- tetragonal Sr4Na2N (space group I41/amd): DFT (r2SCAN) E_form -0.3 eV atom⁻¹
- orthorhombic Be2ZnS3 (space group Fdd2): DFT (r2SCAN) E_form -1.1 eV atom⁻¹
- monoclinic Cu2SiSe3 (space group Cc): r2SCAN+D4 E_form -0.3 eV atom⁻¹
- quadruple perovskite Fe4Cu3NdO12: r2SCAN+U+rVV10 (remark: 4f moments left out) magnetic moment 0.0 μ_B/atom